DFT results

1. GeNTe [Cm]: r2SCAN+rVV10 hydrostatic pressure coefficient of the energy gap -258 meV/GPa, calculated bandgap volume deformation potential αV 2.33 eV, bulk modulus under hydrostatic loading 9.0 GPa
2. FrI6U [C2]: r2SCAN+U ΔEf -1.1 eV per atom
3. F6FrNp [P-1]: r2SCAN+U net magnetization 0.2 Bohr magnetons per atom
4. CrF5Sr [C2/c]: r2SCAN+U electron effective mass mn* (density of states) 7.2 m0, CB effective density of states at 300 K 4.9e+20 per cm³, energy separation to the next conduction band of the same spin 0.91 eV, hole effective mass 30 m0, hole DOS effective mass 20 m0, Nv at 300 K 2.2e+21 per cm³